Computed values

compound	symmetry	system	theory	remark	net magnetic moment μ [μB per atom]
(100)-oriented tetragonal Sc2Mn2CSi2 surface	I4/mmm	5.7 Å thin film	r2SCAN+rVV10	-	0.84
cubic Mn8CoNi3Al4	P-43m	-	HSE06	doubtful	0.33
monoclinic Nb2VO6	C2/m	-	AK13	-	0.33
Co5Ag3	Imm2	(100) surface, 6.6 Å film	optPBE-vdW	-	1.08
tetragonal CaRhCoP2	I-4m2	-	PBEsol	-	0.11
(11-20)-oriented rhombohedral Pd3Ni4 surface	R3m	6.6 Å thin film	PBEsol	-	0.57
tetragonal CaLaCo4P4	P4/mmm	-	HSEsol	-	0.35
ErPt	Pnma	(100) surface, 3.5 Å film	PBEsol	-	1.25
(11-20)-oriented rhombohedral MnNiF6 surface	R-3	9.9 Å thin film	r2SCAN	-	0.62
(001)-oriented tetragonal Fe3Pt2 surface	I4/mmm	9.2 Å thin film	WC	-	2.02
(001)-oriented orthorhombic WTi3O8 surface	Immm	10.0 Å thin film	HSE12s	-	0.11
(100)-oriented zircon-type PrCrO4 surface	-	7.2 Å thin film	PBEsol	-	0.50
(100)-oriented tetragonal NbNi8 surface	I4/mmm	3.7 Å thin film	PBEsol	-	0.40
tetragonal NbV4Fe5	P4/mmm	-	WC	-	0.16
orthorhombic Ni3Fe4Cu	Cmmm	-	PBEsol	-	1.52
(001)-oriented tetragonal TbAgTe2 surface	P-421m	9.4 Å thin film	r2SCAN	not the ground state	1.50
CoPt4	-	(10-11) surface slab, slab thickness ca. 7 Å, Miller indices {733} referred to the underlying cubic lattice	LDA	-	0.52
Y2FeGa6	-	(111) film, about 15 Å thick (on the ordered crystal's own axes), with In for the outermost Ga	SOGGA	-	0.23
Zr2VTe6	C2/m	-	HSE06+D3(BJ)	-	0.20
(001)-oriented orthorhombic TiNiP surface	Pnma	6.9 Å thin film	HSE06	-	0.33
monoclinic Pt2Pd2Ni5	C2/m	-	r2SCAN	-	0.61
CaCo4As2	-	(100) surface slab, around 14 Å in thickness, indices relative to the ordered structure's axes, outermost As exchanged for Bi	HSE06	-	0.96
tetragonal V4Fe5Ga	P4/mmm	-	r2SCAN	doubtful	0.50
orthorhombic Hf4Ir4Co2Ni2AlGa3	Fmm2	-	r2SCAN	-	0.18
Fe4Co	P-3m1	(10-10) surface, 4.2 Å film	HSE06	-	2.67
(100)-oriented orthorhombic Fe3RhPd2 surface	Cmmm	3.8 Å thin film	r2SCAN	-	1.92
Ti3In2	-	(10-11) surface slab, around 8 Å thick, {411} surface in the parent cubic setting, substitutional Cd on the outermost In sites	PBEsol+SOC	-	0.43
tetragonal TiVPt6	P4/mmm	-	mBEEF	-	0.21
(001)-oriented orthorhombic Cs2IrOCl5 surface	Cmcm	8.6 Å thin film	r2SCAN	-	0.22
(110)-oriented tetragonal MoCoGa surface	I4mm	13.7 Å thin film	vdW-DF2	-	0.12
(100)-oriented orthorhombic Mn2CoAl2B2 surface	Cmmm	7.1 Å thin film	HSE12s	-	1.16
(001)-oriented tetragonal MoSn2O6 surface	P42/mnm	14.6 Å thin film	r2SCAN	-	0.07